Formula; System; Functional; Closest Cl···W contact, Cl of the molecule to W of the surface [angstrom]; Closest Al···W contact, Al of the molecule to W of the surface [angstrom]; h(Al) of the precursor above the uppermost heavy atom of the unperturbed layer [angstrom]; net Bader charge on the adsorbed molecule [e]
bare W(110); "AlCl3 adsorbed on a full inhibitor layer of butanethiol (bound by BuSH → C4H9* + S* + ½ H2; 2.7 per nm²), less one molecule per cell,, 1.48 nm² cell"; r2SCAN+rVV10; 2.58; 2.68; -2.0; -0.48